Calculated properties

Task: estimate the hybrid DFT (HSE06) result for Ga<sub>2</sub>Cu<sub>2</sub>Te<sub>3</sub>Se(110) surface (C2, no. 5) (outermost layer Te, subsurface Ga, from the bulk band edges).
Answer: ionization potential 5.2 eV

Q: What does DFT (r2SCAN) give for BaBF<sub>10</sub>P(11-20) surface (P-62m, no. 189) (outermost layer 4 F, subsurface 2 F, FP<sub>2</sub> and 2 F, from the bulk band edges)?
A: The ionization potential is 10.8 eV.

Q: What does hybrid DFT (HSE06) give for the (20-1) surface of Bi2MgO4 (C2/m) (ending in Bi over O, from the bulk band edges)?
A: The ionization potential is 5.8 eV.

Task: estimate the DFT (r2SCAN) result for the (111) surface plane of Zn<sub>2</sub>SnO<sub>4</sub> (dizinc stannate) (Cmmm, no. 65) (outermost layer 2 O, subsurface Zn, from the bulk band edges).
Answer: ionization potential 6.4 eV
In the lab, Zn2SnO4 (Fd-3m) shows an ionisation energy of 7.94 eV.

Task: estimate the r2SCAN+rVV10 result for the (10-11) surface of CaMg2Sb2 (P-3m1) (ending in Mg over Sb, from the bulk band edges).
Answer: ionization potential 3.8 eV

Task: estimate the hybrid DFT (HSE06) result for the (001) surface of Al4TiO8 (C2/m) (ending in O over Al, from the bulk band edges).
Answer: ionization potential 9.5 eV

Task: estimate the DFT (r2SCAN) result for InNaS<sub>2</sub>(10-11) surface (R-3m, no. 166) (outermost layer a half-occupied layer of Na, subsurface S, from the bulk band edges).
Answer: ionization potential 5.4 eV

Q: What does DFT (r2SCAN) give for Ruddlesden–Popper In<sub>2</sub>La<sub>2</sub>BaO<sub>7</sub>(001) surface (outermost layer Ba<sub>2</sub>O<sub>2</sub>, subsurface O, from the bulk band edges)?
A: The ionization potential is 3.8 eV.

Q: What does hybrid DFT (HSE06) give for Zn<sub>3</sub>Ba<sub>2</sub>As<sub>2</sub>O<sub>2</sub>(105) surface (I4/mmm, no. 139) (outermost layer a half-occupied layer of O, subsurface Zn, from the bulk band edges)?
A: The ionization potential is 3.8 eV.

Q: What does r2SCAN+rVV10 give for C<sub>12</sub>H<sub>6</sub>Br<sub>2</sub>Cu<sub>2</sub>FeN<sub>8</sub>(001) surface (C2/c, no. 15) (outermost layer H, subsurface H, from the bulk band edges)?
A: The ionization potential is 4.6 eV.

Task: estimate the hybrid DFT (HSE06) result for VCrCa<sub>2</sub>O<sub>7</sub>(20-1) surface (Cm, no. 8) (outermost layer O, subsurface 2 O, from the bulk band edges).
Answer: ionization potential 6.9 eV

Task: estimate the hybrid DFT (HSE06) result for the (01-12) surface of Sr3NiNb2O9 (P-3m1) (ending in half a plane of O over SrNbO, from the bulk band edges).
Answer: ionization potential 6.2 eV